Computed values

Compound & System & Method & Remark & Energy of the initial state with respect to a lone neutral passivated site and a free HF molecule [eV] & Transition-state energy E_TS referenced to the isolated neutral passivated dangling bond and HF(g) [eV] & E(separated products) − E(separated reactants) [eV] \\
\hline
SiO2 on Si(001) & Si dangling bond (backed by three Si, a model of the Pb1 centre) near the interface, 0.6 Å into the Si from interface 2, total charge 0, reaction: Si-H + HF → Si-F + H2 & HISS & one path at one site in one model; not checked against measurements & -0.01 & 1.75 & -0.77 \\
O3≡Si• dangling bond near the SiO2/Si0.75Ge0.25(001) interface, with the Si0.75Ge0.25 pseudomorphically strained to Si & 3.6 Å into the amorphous SiO2 from interface 2, total charge 0, reaction: Si-H + HF → Si-F + H2 & RPBE & one path at one site in one model; not checked against measurements & -0.03 & 1.52 & -1.20 \\